First-principles data

* Au2HgSSe2SiTe (Cm): optPBE-vdW (remark: doubtful: it relaxed to a cell whose proportions differ from the given one's by over 8%) ΔH_mix relative to Au2HgSiSSe3 (Cm) and Au2HgSiSTe3 (Cm) 1.651 meV/atom